strontium nickel boride (SrNi12B6) (R-3m) | DFT (r2SCAN) | density ρ 7.39 g/cm³ | formation energy with respect to competing phases -55 meV/atom | cohesive energy (E_coh) 5.34 eV atom⁻¹ | density of states at the Fermi energy 0.47 per eV per atom